Relaxed structures from a DFT study of interstitial H in amorphous In-Ti oxide (In:Ti = 5:1)

They can include metastable forms and reference structures, such as a clean host or a free molecule. Learned potentials proposed many of the starting structures, and made any amorphous part.

A periodic cell (HIn50O95Ti10, charge +1), relaxed in r2SCAN:
156
Lattice="12.6424 0 0 0 12.6424 0 0 0 12.6424" pbc="T T T"
O 10.087 8.843 0.12
In 0.331 0.339 0.241
O 6.338 3.021 0.211
O 5.913 12.557 0.298
In 11.839 9.84 0.473
O 8.422 1.243 0.621
O 11.232 6.004 0.611
Ti 0.438 6.518 0.606
O 0.95 10.951 0.574
In 5.813 10.358 0.792
O 8.259 10.822 0.849
O 0.74 4.592 0.862
O 5.226 8.067 0.907
In 3.876 0.27 0.99
In 8.294 3.441 1.144
O 8.417 5.621 1.072
In 11.747 3.238 1.246
Ti 6.78 6.615 1.185
O 3.68 10.734 1.242
In 9.882 12.436 1.238
O 0.105 8.166 1.404
O 1.844 0.495 1.819
O 11.6 1.102 1.77
O 3.264 3.755 1.769
O 2.129 6.431 1.759
In 3.349 8.182 1.97
In 7.022 0.526 2.134
In 9.185 9.319 2.08
In 5.276 3.326 2.194
O 7.452 8.086 2.181
O 10.88 10.717 2.263
O 5.86 5.55 2.426
O 10.098 3.586 2.476
Ti 1.915 4.712 2.456
In 10.17 5.816 2.464
In 1.915 11.039 2.539
O 4.957 1.054 2.62
O 7.25 2.643 2.823
O 6.157 11.025 2.822
O 10.357 7.852 3.115
O 8.964 0.207 3.158
O 0.463 3.363 3.19
O 12.322 5.776 3.215
O 1.917 9.003 3.374
In 0.059 7.838 3.516
In 0.652 1.264 3.566
O 4.432 8.015 3.826
In 6.317 9.121 3.817
In 9.93 2.021 3.85
O 8.782 5.698 3.958
O 0.597 11.815 3.977
O 8.468 9.758 4.139
O 2.209 4.966 4.19
O 3.195 11.275 4.215
In 4.96 12.285 4.247
O 4.992 3.398 4.285
In 11.484 10.867 4.326
In 5.638 5.959 4.568
Ti 0.186 4.684 4.736
In 8.884 7.681 4.7
O 6.797 0.427 4.832
O 11.573 1.352 4.829
O 2.379 1.499 4.825
In 8.32 11.681 4.922
In 6.767 2.59 5.051
O 6.851 7.576 5.068
O 12.036 9.035 5.052
In 3.324 9.282 5.135
In 3.193 3.365 5.306
O 8.797 2.69 5.419
O 11.248 4.256 5.498
O 0.57 6.571 5.495
O 5.348 10.214 5.481
O 10.191 11.595 5.734
O 6.857 4.693 5.84
In 9.036 4.795 5.756
In 2.296 12.343 5.896
O 4.082 5.368 5.964
O 1.246 3.96 6.303
O 9.774 6.852 6.387
O 4.51 12.55 6.399
In 11.772 7.652 6.641
In 11.136 0.474 6.749
In 2.244 6.106 6.682
O 2.355 10.357 6.701
O 0.468 12.554 6.796
O 7.672 10.977 6.957
O 3.18 7.994 7.109
Ti 5.817 11.077 7.071
O 6.498 2.371 7.286
O 3.922 3.139 7.416
In 5.533 4.641 7.493
In 11.401 3.677 7.561
O 5.68 6.764 7.628
O 10.661 9.103 7.712
O 10.171 1.958 7.756
O 9.252 4.452 7.859
O 11.684 5.737 7.943
In 4.841 1.301 8.076
In 8.278 2.605 8.213
Ti 1.923 9.37 8.206
O 5.595 9.592 8.182
In 8.736 9.648 8.18
In 2.022 3.281 8.295
O 0.622 8.009 8.268
Ti 4.705 7.955 8.339
O 2.712 0.921 8.546
O 0.129 2.296 8.524
O 1.962 5.393 8.626
In 9.717 6.422 8.611
O 5.598 12.08 8.704
In 0.69 12.587 8.81
O 8.156 7.785 8.914
O 11.144 12.184 8.878
O 0.773 10.524 9.043
O 6.249 4.755 9.461
In 11.613 9.409 9.517
In 0.241 6.17 9.585
O 3.19 9.38 9.553
In 4.933 10.647 10.043
O 11.033 7.365 10.124
O 5.032 7.513 10.11
O 9.659 10.293 10.05
O 11.64 4.093 10.215
O 5.236 1.872 10.254
O 8.237 2.702 10.321
In 6.989 6.601 10.282
O 1.825 3.004 10.373
Ti 10.219 12.476 10.438
Ti 12.524 2.462 10.476
O 9.107 5.375 10.525
O 8.455 12.61 10.523
In 3.071 1.056 10.594
O 10.824 1.663 10.637
O 0.873 0.499 10.794
Ti 9.799 3.609 10.774
In 5.41 3.896 11.166
O 3.487 11.682 11.191
O 0.244 9.233 11.266
H 0.432 8.255 11.363
O 6.311 10.079 11.421
In 7.018 1.157 11.533
O 0.786 6.649 11.519
O 3.627 4.934 11.578
In 8.396 9.754 11.633
In 2.253 10.094 11.713
O 7.927 7.697 11.843
In 9.863 6.842 11.92
In 4.177 6.928 11.908
O 11.034 11.871 12.128
O 6.072 5.854 12.18
O 3.407 1.857 12.428
O 0.285 2.421 12.357
In 2.27 3.601 12.363
O 10.007 3.531 12.501
O 2.747 8.299 12.54

A periodic cell (HIn50O95Ti10, charge +1), relaxed in HSE06:
156
Lattice="12.6424 0 0 0 12.6424 0 0 0 12.6424" pbc="T T T"
O 10.078 8.865 0.114
O 6.32 3.052 0.234
In 0.309 0.36 0.258
O 5.882 12.598 0.322
In 11.823 9.834 0.483
O 8.397 1.245 0.623
O 11.202 6.031 0.599
Ti 0.408 6.503 0.591
O 0.891 10.981 0.646
O 0.723 4.587 0.848
In 5.756 10.404 0.774
O 8.261 10.827 0.843
O 5.196 8.078 0.943
In 3.859 0.356 1.072
O 8.357 5.597 1.124
O 3.614 10.834 1.144
In 11.734 3.221 1.244
In 8.283 3.432 1.155
Ti 6.76 6.592 1.23
In 9.858 12.432 1.234
O 0.096 8.152 1.389
O 11.566 1.099 1.76
O 3.257 3.747 1.772
O 2.083 6.402 1.766
O 1.817 0.514 1.852
In 3.337 8.081 2.003
In 7.009 0.552 2.135
In 9.165 9.313 2.067
In 5.277 3.369 2.236
O 7.446 8.069 2.169
O 10.856 10.711 2.264
O 10.095 3.579 2.476
Ti 1.891 4.674 2.451
O 5.825 5.562 2.477
In 10.149 5.814 2.45
In 1.908 11.054 2.565
O 4.969 1.045 2.677
O 7.229 2.649 2.825
O 6.107 10.986 2.792
O 8.942 0.215 3.149
O 10.327 7.847 3.092
O 0.456 3.361 3.18
O 12.295 5.77 3.234
O 1.928 9.001 3.344
In 0.057 7.821 3.487
In 0.652 1.272 3.594
In 9.935 2.011 3.842
O 4.432 8.014 3.843
In 6.317 9.108 3.798
O 8.804 5.697 3.976
O 0.59 11.814 3.997
O 8.455 9.754 4.124
O 2.2 4.943 4.165
O 3.208 11.281 4.199
O 4.992 3.344 4.316
In 11.49 10.838 4.303
In 4.989 12.252 4.274
In 5.645 5.972 4.622
Ti 0.193 4.701 4.748
In 8.895 7.675 4.695
O 11.571 1.354 4.823
O 2.362 1.501 4.849
O 6.817 0.398 4.86
In 8.342 11.666 4.922
O 12.03 9.005 5.015
In 6.769 2.569 5.073
O 6.866 7.58 5.055
In 3.336 9.29 5.118
In 3.195 3.36 5.32
O 8.794 2.702 5.383
O 11.282 4.247 5.516
O 0.572 6.548 5.503
O 5.368 10.23 5.465
O 10.219 11.605 5.699
In 9.041 4.784 5.753
O 6.854 4.681 5.862
In 2.304 12.339 5.892
O 4.078 5.345 5.953
O 1.285 3.972 6.302
O 9.8 6.853 6.374
O 4.514 12.535 6.408
In 11.779 7.652 6.633
O 2.336 10.347 6.647
In 11.169 0.457 6.74
In 2.254 6.099 6.682
O 0.505 12.606 6.835
O 3.187 7.989 7.041
O 7.692 10.943 6.958
Ti 5.848 11.059 7.068
O 6.523 2.345 7.311
O 3.938 3.132 7.441
In 5.533 4.625 7.512
In 11.403 3.666 7.563
O 5.605 6.735 7.643
O 10.181 1.938 7.713
O 10.686 9.115 7.704
O 9.265 4.434 7.838
O 11.687 5.714 7.971
In 4.852 1.282 8.088
Ti 1.93 9.348 8.145
O 5.63 9.564 8.139
In 8.307 2.59 8.22
O 0.649 7.979 8.217
In 8.754 9.607 8.175
In 2.035 3.289 8.309
Ti 4.681 7.97 8.327
O 0.137 2.336 8.539
O 2.729 0.936 8.578
O 1.973 5.397 8.624
In 9.739 6.397 8.603
O 5.605 12.047 8.688
O 8.165 7.734 8.846
In 0.713 12.556 8.84
O 11.169 12.178 8.914
O 0.781 10.491 8.978
O 3.245 9.307 9.395
O 6.239 4.777 9.485
In 11.62 9.449 9.512
In 0.27 6.21 9.566
O 9.638 10.279 10.036
In 4.917 10.596 10
O 11.062 7.406 10.091
O 5.057 7.552 10.105
O 5.255 1.869 10.285
O 8.264 2.715 10.311
O 11.641 4.074 10.261
In 6.994 6.621 10.264
O 1.821 3.012 10.384
Ti 12.53 2.465 10.475
O 9.161 5.378 10.519
Ti 10.229 12.502 10.451
In 3.074 1.036 10.608
O 10.826 1.673 10.633
O 8.474 12.624 10.554
O 0.867 0.504 10.806
Ti 9.813 3.612 10.797
O 3.434 11.62 11.052
In 5.427 3.914 11.184
O 0.27 9.301 11.282
H 0.464 8.335 11.369
O 6.284 10.115 11.428
In 7.013 1.159 11.538
O 0.76 6.655 11.523
O 3.654 4.951 11.611
In 8.38 9.787 11.63
O 7.979 7.724 11.756
In 9.903 6.895 11.86
In 4.207 6.959 11.895
In 2.292 10.158 11.916
O 11.015 11.892 12.128
O 6.085 5.905 12.202
In 2.272 3.619 12.349
O 3.355 1.842 12.431
O 0.272 2.418 12.359
O 9.987 3.528 12.516
O 2.76 8.298 12.553

A periodic cell (HIn50O95Ti10, charge +1), relaxed in r2SCAN:
156
Lattice="12.6424 0 0 0 12.6424 0 0 0 12.6424" pbc="T T T"
O 9.971 8.787 0.131
O 6.356 2.949 0.222
In 0.384 0.303 0.269
Ti 0.512 6.435 0.431
In 11.693 9.922 0.373
O 5.97 12.571 0.351
O 11.348 6.127 0.527
O 0.938 10.915 0.622
O 8.466 1.303 0.654
O 4.915 7.441 0.663
O 0.727 4.573 0.84
O 8.313 10.9 0.794
Ti 6.59 6.595 0.914
In 3.924 0.174 0.99
O 8.554 5.743 1.048
In 6.079 10.457 0.951
H 1.025 8.6 1.108
In 8.292 3.559 1.153
In 11.764 3.179 1.262
O 0.143 8.244 1.342
In 9.882 12.477 1.262
O 3.933 10.615 1.506
O 2.077 6.485 1.667
O 1.913 0.455 1.84
O 11.663 1.078 1.813
O 3.236 3.787 1.766
O 7.033 8.537 1.836
In 3.444 8.292 1.881
In 9.085 9.315 2.049
In 5.266 3.332 2.148
In 7.051 0.647 2.187
O 10.818 10.709 2.234
O 5.974 5.473 2.336
Ti 1.899 4.774 2.443
In 10.233 5.826 2.431
O 10.135 3.598 2.483
O 4.951 1.092 2.618
In 1.945 11.031 2.554
O 7.273 2.717 2.837
O 10.331 7.873 3.022
O 6.353 11.203 3.03
O 8.988 0.261 3.189
O 0.499 3.37 3.208
O 12.346 5.787 3.205
O 1.903 8.983 3.34
In 0.095 7.815 3.544
In 0.674 1.246 3.586
O 4.441 8.058 3.748
In 9.968 2.052 3.886
In 6.306 9.154 3.85
O 8.881 5.707 3.968
O 0.581 11.789 3.973
O 8.48 9.715 4.138
O 2.239 5.027 4.163
O 3.214 11.28 4.248
O 5.014 3.467 4.251
In 11.445 10.85 4.282
In 4.955 12.364 4.278
In 5.685 5.878 4.46
In 8.956 7.683 4.708
O 2.417 1.478 4.83
Ti 0.21 4.666 4.753
O 6.794 0.512 4.898
O 11.612 1.379 4.869
O 6.894 7.506 4.911
In 8.254 11.682 4.868
O 11.942 8.997 5.026
In 6.795 2.632 5.056
In 3.325 9.265 5.109
In 3.214 3.372 5.27
O 8.828 2.718 5.44
O 11.278 4.258 5.514
O 0.583 6.582 5.505
O 5.317 10.112 5.571
O 10.147 11.602 5.681
O 6.888 4.703 5.827
In 9.061 4.811 5.771
O 4.122 5.385 5.933
In 2.299 12.325 5.922
O 1.289 3.955 6.258
O 9.775 6.864 6.425
O 4.512 12.499 6.427
In 11.117 0.432 6.747
In 2.28 6.093 6.657
In 11.776 7.642 6.666
O 2.284 10.305 6.662
O 0.458 12.507 6.806
O 7.647 10.94 6.948
O 3.208 7.981 7.101
Ti 5.801 11.002 7.137
O 6.5 2.374 7.292
O 3.925 3.118 7.377
In 5.532 4.643 7.454
In 11.388 3.646 7.578
O 5.724 6.764 7.68
O 10.691 9.114 7.748
O 10.161 1.918 7.776
O 9.275 4.431 7.867
O 11.711 5.714 7.942
In 4.857 1.275 8.073
In 8.269 2.604 8.243
Ti 1.941 9.343 8.188
In 8.734 9.619 8.176
In 2.046 3.268 8.295
O 0.615 8.03 8.282
O 5.657 9.534 8.308
Ti 4.693 7.932 8.373
O 2.717 0.909 8.546
O 0.146 2.291 8.519
O 1.979 5.385 8.596
In 9.738 6.381 8.656
O 5.511 12.013 8.751
In 0.69 12.578 8.815
O 8.179 7.755 8.936
O 11.168 12.135 8.887
O 0.97 10.543 9.196
O 6.281 4.671 9.393
O 3.235 9.289 9.524
In 0.253 6.177 9.595
In 11.589 9.351 9.579
O 9.605 10.276 10.05
O 4.877 7.316 10.127
O 11.667 4.071 10.232
In 6.904 6.553 10.203
O 11.044 7.263 10.166
In 4.898 10.608 10.16
O 5.25 1.81 10.251
O 8.245 2.691 10.352
O 1.843 2.963 10.375
Ti 10.223 12.468 10.435
Ti 12.55 2.446 10.481
O 9.112 5.32 10.523
O 8.463 12.623 10.501
In 3.092 0.997 10.598
O 10.841 1.653 10.634
O 0.882 0.466 10.807
Ti 9.824 3.586 10.795
In 5.473 3.814 11.122
O 0.006 9.298 11.295
O 3.411 11.617 11.283
O 1.217 6.357 11.431
In 1.913 10.122 11.392
O 6.27 10.053 11.534
In 7.076 1.153 11.579
O 3.699 4.808 11.599
In 8.342 9.699 11.602
In 3.604 6.861 11.716
O 7.791 7.657 11.794
In 9.74 6.777 11.967
O 6.332 5.575 12.097
O 11.015 11.916 12.142
O 3.421 1.776 12.447
O 0.313 2.383 12.375
In 2.296 3.522 12.38
O 10.047 3.565 12.526
O 2.559 8.501 12.553

A periodic cell (HIn50O95Ti10, charge +1), relaxed in HSE06:
156
Lattice="12.6424 0 0 0 12.6424 0 0 0 12.6424" pbc="T T T"
O 9.971 8.791 0.123
O 6.357 2.973 0.226
In 0.376 0.31 0.276
Ti 0.481 6.398 0.45
In 11.686 9.925 0.365
O 5.957 12.601 0.353
O 11.321 6.103 0.545
O 0.925 10.927 0.621
O 8.449 1.294 0.655
O 4.897 7.417 0.719
O 8.297 10.888 0.78
O 0.729 4.549 0.854
Ti 6.582 6.583 0.949
In 6.06 10.489 0.929
In 3.923 0.214 1.041
O 8.521 5.73 1.061
H 1.007 8.581 1.094
In 8.29 3.55 1.16
In 9.868 12.47 1.249
In 11.754 3.165 1.25
O 0.129 8.225 1.322
O 3.913 10.68 1.488
O 2.038 6.473 1.689
O 11.635 1.078 1.782
O 3.251 3.788 1.764
O 7.022 8.531 1.818
O 1.894 0.474 1.851
In 3.412 8.287 1.888
In 9.062 9.304 2.033
In 7.048 0.647 2.182
In 5.276 3.336 2.175
O 10.787 10.694 2.215
Ti 1.906 4.748 2.444
O 5.969 5.468 2.363
In 10.207 5.817 2.439
O 10.14 3.59 2.479
In 1.937 11.055 2.552
O 4.964 1.093 2.653
O 7.268 2.708 2.835
O 10.26 7.856 3.011
O 6.347 11.203 2.994
O 8.978 0.257 3.176
O 0.516 3.375 3.221
O 12.322 5.788 3.235
O 1.885 9.007 3.317
In 0.133 7.791 3.539
In 0.69 1.247 3.613
O 4.413 8.168 3.735
In 6.301 9.152 3.826
In 9.972 2.033 3.863
O 0.534 11.791 3.917
O 8.879 5.678 3.989
O 2.248 5.019 4.147
O 8.453 9.703 4.135
In 11.445 10.809 4.243
O 5.041 3.452 4.281
O 3.19 11.335 4.26
In 4.985 12.322 4.288
In 5.734 5.814 4.492
In 8.932 7.66 4.702
O 11.615 1.39 4.847
Ti 0.23 4.674 4.761
O 6.814 0.478 4.917
O 2.406 1.503 4.869
O 6.872 7.489 4.87
In 8.275 11.664 4.863
O 11.929 8.96 4.988
In 6.811 2.598 5.079
In 3.329 9.332 5.1
In 3.231 3.381 5.29
O 8.838 2.716 5.404
O 11.323 4.256 5.538
O 0.599 6.575 5.513
O 5.343 10.177 5.539
O 10.174 11.606 5.637
In 9.089 4.788 5.778
O 6.908 4.674 5.872
O 4.136 5.373 5.933
In 2.362 12.373 5.991
O 1.332 3.984 6.264
O 9.781 6.858 6.411
O 4.539 12.518 6.442
In 11.149 0.423 6.707
In 2.298 6.096 6.659
In 11.771 7.633 6.655
O 2.307 10.324 6.662
O 0.492 12.547 6.813
O 7.657 10.903 6.963
O 3.195 7.987 7.098
Ti 5.826 11.007 7.138
O 6.536 2.345 7.316
O 3.946 3.124 7.412
In 5.54 4.643 7.478
In 11.408 3.646 7.591
O 10.194 1.907 7.723
O 5.665 6.762 7.694
O 10.693 9.104 7.742
O 9.298 4.411 7.864
O 11.707 5.713 7.964
In 4.882 1.279 8.107
In 8.317 2.573 8.233
Ti 1.934 9.348 8.171
In 8.741 9.582 8.18
In 2.063 3.298 8.315
O 0.613 8.036 8.262
O 5.616 9.536 8.267
Ti 4.661 7.938 8.376
O 0.17 2.325 8.526
O 2.739 0.896 8.556
O 1.977 5.406 8.599
In 9.744 6.36 8.666
O 5.546 12.007 8.745
In 0.681 12.57 8.821
O 8.171 7.712 8.896
O 11.169 12.138 8.895
O 0.955 10.538 9.147
O 6.252 4.708 9.424
O 3.219 9.283 9.494
In 0.261 6.215 9.588
In 11.581 9.357 9.567
O 9.582 10.257 10.037
O 4.877 7.359 10.139
In 4.893 10.601 10.135
O 11.663 4.044 10.249
In 6.888 6.579 10.209
O 11.044 7.278 10.159
O 5.259 1.821 10.277
O 8.273 2.693 10.326
O 1.848 2.959 10.38
Ti 10.231 12.481 10.435
O 8.487 0 10.518
Ti 12.556 2.44 10.478
O 9.15 5.311 10.535
In 3.078 0.98 10.601
O 10.851 1.651 10.623
O 0.868 0.476 10.8
Ti 9.834 3.58 10.806
In 5.471 3.832 11.14
O 3.388 11.589 11.209
O 0 9.359 11.275
In 1.916 10.114 11.41
O 1.149 6.365 11.46
O 6.262 10.073 11.522
In 7.079 1.163 11.579
O 3.687 4.815 11.605
In 8.337 9.704 11.603
In 3.652 6.861 11.743
O 7.815 7.664 11.763
In 9.746 6.785 11.963
O 6.304 5.617 12.117
O 10.997 11.918 12.136
O 3.384 1.748 12.446
O 0.308 2.381 12.366
In 2.297 3.513 12.377
O 10.03 3.539 12.529
O 2.587 8.498 12.546

A periodic cell (HIn50O95Ti10, charge -1), relaxed in r2SCAN:
156
Lattice="12.6424 0 0 0 12.6424 0 0 0 12.6424" pbc="T T T"
O 9.943 8.825 0.135
O 6.377 2.973 0.214
In 0.341 0.32 0.273
In 11.762 9.812 0.415
O 5.973 12.586 0.403
O 11.336 6.041 0.539
Ti 0.559 6.639 0.502
O 4.881 7.505 0.601
O 0.927 10.936 0.64
O 8.449 1.295 0.718
In 3.897 0.224 0.896
O 0.728 4.649 0.9
Ti 6.554 6.637 0.904
O 8.271 10.918 0.871
O 8.505 5.734 1.044
In 6.004 10.442 0.991
In 11.745 3.28 1.228
In 8.288 3.556 1.165
In 9.867 12.46 1.296
O 12.637 8.178 1.411
O 3.841 10.515 1.433
O 1.909 0.461 1.807
O 11.657 1.12 1.813
O 3.247 3.865 1.797
O 2.014 6.505 1.846
O 6.997 8.529 1.847
In 3.343 8.259 1.856
In 5.247 3.322 2.131
In 9.052 9.333 2.074
In 7.032 0.63 2.251
O 5.941 5.495 2.309
O 10.829 10.706 2.251
In 10.195 5.84 2.412
O 10.118 3.588 2.487
Ti 1.874 4.759 2.487
In 1.948 11.01 2.531
O 4.896 1.104 2.589
O 7.254 2.733 2.844
O 10.22 7.868 3.028
O 6.229 11.164 3.067
O 8.995 0.233 3.236
O 0.479 3.386 3.222
O 12.224 5.778 3.34
O 1.868 8.99 3.369
In 0.686 1.275 3.509
In 0.049 7.827 3.495
O 4.425 8 3.693
In 9.98 2.034 3.876
In 6.262 9.149 3.89
O 8.881 5.652 3.985
O 0.609 11.812 3.995
O 5.004 3.467 4.245
O 2.185 5.005 4.234
O 8.432 9.723 4.17
O 3.247 11.232 4.21
In 11.446 10.855 4.273
In 4.896 12.436 4.293
In 5.681 5.853 4.447
In 8.942 7.654 4.731
O 6.774 0.559 4.752
O 11.653 1.371 4.828
O 2.437 1.456 4.782
Ti 0.187 4.697 4.8
O 6.888 7.477 4.88
In 6.807 2.652 5.046
O 11.852 8.975 4.992
In 3.285 9.179 5.049
In 8.228 11.682 4.96
In 3.208 3.358 5.293
O 8.854 2.659 5.478
O 11.309 4.184 5.629
O 0.572 6.591 5.559
O 5.211 9.915 5.705
O 10.176 11.636 5.69
O 6.918 4.675 5.831
In 9.121 4.774 5.793
In 2.217 12.263 5.798
O 4.134 5.36 5.925
O 1.314 3.931 6.326
O 9.808 6.794 6.41
O 1.892 10.182 6.371
O 4.439 12.438 6.439
In 11.215 0.458 6.69
In 2.294 6.074 6.662
In 11.772 7.702 6.692
O 7.511 10.998 6.871
O 0.507 12.498 6.896
O 3.227 7.934 7.065
O 6.516 2.308 7.275
Ti 5.656 10.871 7.266
O 3.954 3.109 7.388
In 5.542 4.66 7.449
O 5.807 6.783 7.51
In 11.436 3.638 7.707
O 10.511 9.056 7.748
O 10.232 1.792 7.847
O 9.332 4.344 7.902
O 11.758 5.756 7.995
Ti 2.124 9.438 7.963
In 4.86 1.235 8.081
In 8.321 2.486 8.162
Ti 4.934 8.074 8.208
In 8.481 9.507 8.211
In 2.064 3.286 8.319
O 0.63 8.218 8.3
O 3.987 9.944 8.272
O 6.32 9.412 8.424
O 0.188 2.232 8.538
O 2.753 0.967 8.629
O 1.996 5.421 8.614
In 9.803 6.325 8.694
O 5.584 12.028 8.821
O 8.205 7.549 8.947
In 0.812 12.472 8.901
O 11.387 11.794 9.111
O 1.641 10.59 9.296
O 6.2 4.712 9.403
In 11.452 9.44 9.549
In 0.33 6.38 9.579
O 4.804 7.426 9.938
O 9.451 10.216 10.025
O 11.544 3.953 10.114
In 6.883 6.559 10.217
O 11.054 7.31 10.207
In 4.806 10.701 10.241
O 5.268 1.828 10.275
O 8.235 2.628 10.278
O 1.809 3.026 10.392
Ti 12.536 2.388 10.482
Ti 10.265 12.386 10.518
O 10.862 1.525 10.645
O 9.104 5.302 10.577
In 3.111 1.145 10.665
H 3.549 9.38 10.747
O 8.5 12.561 10.651
O 0.886 0.523 10.846
Ti 9.767 3.573 10.769
In 5.439 3.818 11.14
O 12.64 9.512 11.189
O 1.172 6.303 11.444
In 1.984 10.123 11.547
O 3.429 11.858 11.51
In 7.089 1.144 11.611
O 3.692 4.883 11.552
In 3.618 6.933 11.616
O 6.234 10.114 11.582
In 8.284 9.736 11.652
O 7.767 7.669 11.824
In 9.755 6.797 11.997
O 6.273 5.617 12.07
O 11.003 11.883 12.21
O 0.285 2.436 12.372
In 2.234 3.681 12.363
O 3.468 1.993 12.494
O 10.009 3.486 12.503
O 2.322 8.274 12.606

A periodic cell (HIn50O95Ti10, charge -1), relaxed in HSE06:
156
Lattice="12.6424 0 0 0 12.6424 0 0 0 12.6424" pbc="T T T"
O 6.383 2.951 0.22
O 10.007 8.784 0.153
In 0.316 0.326 0.261
In 11.803 9.817 0.323
O 5.991 12.615 0.389
Ti 0.449 6.505 0.506
O 11.277 5.913 0.598
O 0.939 10.958 0.57
O 4.899 7.409 0.738
O 8.461 1.273 0.764
In 3.923 0.214 0.95
O 0.742 4.573 0.876
O 8.348 10.886 0.867
Ti 6.567 6.585 0.971
In 6.058 10.503 0.999
O 8.494 5.682 1.098
In 11.73 3.247 1.23
In 8.279 3.526 1.196
O 0.007 8.134 1.272
In 9.883 12.431 1.327
O 3.89 10.655 1.496
O 2.038 6.496 1.692
O 1.873 0.513 1.785
O 11.645 1.116 1.818
O 3.255 3.839 1.811
In 3.293 8.341 1.759
O 7.06 8.503 1.85
In 9.11 9.316 2.081
In 5.248 3.284 2.185
O 10.884 10.663 2.246
In 7.057 0.623 2.291
O 5.963 5.442 2.369
O 10.12 3.562 2.508
Ti 1.897 4.779 2.462
In 10.168 5.778 2.481
In 1.874 11.103 2.475
O 4.922 1.086 2.637
O 7.241 2.714 2.876
O 10.22 7.814 3.035
O 6.359 11.213 2.976
O 0.479 3.441 3.209
O 1.804 9.076 3.194
O 9.031 0.205 3.266
O 12.268 5.853 3.348
In 12.606 7.917 3.373
In 0.674 1.337 3.521
O 4.38 8.187 3.599
In 6.299 9.139 3.81
In 9.973 2.006 3.895
O 8.819 5.638 4.019
O 0.559 11.871 3.967
O 2.201 5.032 4.186
O 8.459 9.691 4.163
O 3.149 11.415 4.15
O 5.024 3.502 4.309
In 11.444 10.885 4.279
In 4.991 12.298 4.311
In 5.738 5.768 4.484
In 8.893 7.639 4.733
O 6.816 0.52 4.791
O 2.338 1.557 4.846
Ti 0.225 4.778 4.826
In 3.303 9.414 4.828
O 11.658 1.421 4.861
O 6.829 7.47 4.862
O 11.844 8.983 4.948
In 8.236 11.623 5.025
In 6.797 2.613 5.116
In 3.204 3.414 5.31
O 8.844 2.703 5.448
O 5.295 10.25 5.361
O 11.356 4.248 5.642
O 0.599 6.579 5.657
O 10.197 11.67 5.701
In 9.127 4.769 5.817
In 2.231 12.347 5.808
O 6.893 4.666 5.943
O 4.08 5.459 5.959
O 1.877 9.928 6.226
O 1.355 3.972 6.322
O 9.795 6.787 6.375
O 4.367 12.492 6.421
In 11.256 0.48 6.701
In 11.725 7.731 6.655
In 2.253 6.045 6.828
O 7.47 10.846 6.864
O 0.519 12.375 6.901
Ti 5.545 10.839 7.223
O 6.572 2.18 7.273
O 3.975 3.176 7.413
In 5.48 4.808 7.501
O 5.642 6.942 7.542
O 4.052 9.8 7.637
In 11.432 3.676 7.719
O 10.235 1.83 7.797
O 10.383 8.999 7.75
O 9.326 4.359 7.913
Ti 2.102 9.329 7.897
O 11.702 5.787 8.032
O 2.982 7.68 7.983
In 4.851 1.274 8.063
In 8.329 2.501 8.182
In 2.054 3.211 8.332
O 0.439 8.329 8.288
In 8.382 9.494 8.262
O 0.163 2.22 8.514
Ti 4.851 8.116 8.464
O 2.737 1.005 8.613
O 6.221 9.527 8.622
O 1.814 5.284 8.702
In 9.779 6.365 8.694
O 5.468 12.017 8.729
O 8.133 7.51 8.931
In 0.812 12.408 8.905
O 11.377 11.786 9.103
O 1.818 10.589 9.19
O 6.195 4.697 9.42
In 11.397 9.431 9.494
In 0.284 6.443 9.59
O 9.424 10.21 10.044
O 11.541 3.91 10.137
O 4.991 7.341 10.136
O 11.014 7.326 10.246
H 3.76 9.441 10.171
O 5.253 1.824 10.267
O 8.256 2.635 10.285
In 6.958 6.483 10.305
In 5.001 10.726 10.278
O 1.798 2.953 10.415
Ti 12.536 2.357 10.459
Ti 10.259 12.371 10.519
O 10.879 1.489 10.622
O 9.119 5.29 10.596
O 8.516 12.597 10.637
In 3.133 1.087 10.653
O 0.911 0.464 10.831
Ti 9.774 3.562 10.789
O 0.013 9.642 11.076
In 5.426 3.795 11.155
In 2.006 10.223 11.402
O 1.069 6.468 11.492
O 3.49 11.804 11.465
O 3.659 4.838 11.567
In 7.13 1.16 11.656
In 3.731 6.873 11.7
In 8.348 9.667 11.7
O 6.326 10.099 11.656
O 7.824 7.619 11.875
In 9.77 6.755 12.038
O 6.275 5.571 12.144
O 10.99 11.888 12.213
O 0.241 2.397 12.349
In 2.245 3.585 12.382
O 2.688 8.533 12.37
O 3.468 1.918 12.489
O 9.984 3.442 12.511
